## α-cristobalite SiO2(101) with 4.9 single silanols per nm², reaction Ga-O-H* + AlMe3 → Ga-O-AlMe2* + CH4 (next cycle's ligand exchange; following O-H* + GaMe3 → O-GaMe2* + CH4 and then O-GaMe2* + H2O → O-GaMe(OH)* + CH4 and then O-GaMe(OH)* + H2O → O-Ga(OH)2* + CH4; the grafted Ga is bonded to one O and one OH of the surface), 1.63 nm² cell
r2SCAN+rVV10 results
remark: the starting surface has a lower form
TS bond length of the new H-C bond: 1.49 angstrom
TS bond length of the new Al-O bond: 1.83 angstrom
saddle-point distance R(O···H) of the bond broken in the reaction: 1.19 angstrom
saddle-point distance R(Al···C) of the bond broken in the reaction: 2.13 angstrom
lower bound on the imaginary frequency of the transition state: 1147 cm-1